Calculated properties

DFT-r2SCAN gives CaIn2S4 (space group Cmcm, No. 63) an electric field gradient (EFG) Vzz at calcium nuclei of 2.43 ×10²¹ V/m², a Ca-site field-gradient asymmetry parameter of 0.48, a Ca quadrupolar coupling magnitude of 2.40 MHz, a highest nuclear quadrupole resonance frequency of calcium of 0.501 MHz, an electric field gradient (EFG) Vzz at indium nuclei of -12.0 ×10²¹ V/m² and an In-site field-gradient asymmetry parameter of 0.07.
r²SCAN+rVV10 gives As2SbSe3Y6 (space group C2/m, No. 12) a bulk modulus of 79 GPa.
DFT-r2SCAN gives O5SrTi2 (space group C2, No. 5) a mean Sr Bader volume of 16.6 Å^3, a mean Ti Bader volume of 7.0 Å^3 and a mean O Bader volume of 13.4 Å^3.
DFT-r2SCAN gives La3Ni2Sn7 (space group Cmmm, No. 65) a ħω_p of 3.25 eV, an RMS Fermi velocity of 5.47 ×10⁵ m/s, a figure of merit ρ0λ of 27.5 ×10⁻¹⁶ Ω m², a lowest plasma frequency ωp of 2.31 eV, a maximum plasma frequency of 3.98 eV and an electrical resistivity times electron mean free path (ρ·λ) for transport along the best axis of 18.9 ×10⁻¹⁶ Ω m².
DFT-r2SCAN predicts that Ag6AlIn (space group P4/mmm, No. 123) has a mean Ag Bader volume of 18.3 Å^3, a mean In Bader volume of 18.2 Å^3 and a mean Al Bader volume of 12.1 Å^3.
r²SCAN+U predicts that MgNi2F6 (space group P-31m) has a stiffness matrix element C11 of 182 GPa, a stiffness matrix element C12 of 83.2 GPa, a stiffness matrix element C13 of 83.4 GPa, a stiffness matrix element C33 of 130 GPa, a stiffness matrix element C44 of 66.6 GPa and a stiffness matrix element C15 of -5.1 GPa.
DFT-HSE06 predicts that S4SiYb2 (space group P21/m, No. 11) has a calculated band gap of 1.99 eV.
DFT-r2SCAN gives Nb6PdSn (space group Cmmm, No. 65) a mean Nb Bader volume of 16.9 Å^3, a mean Pd Bader volume of 20.0 Å^3 and a mean Sn Bader volume of 21.9 Å^3.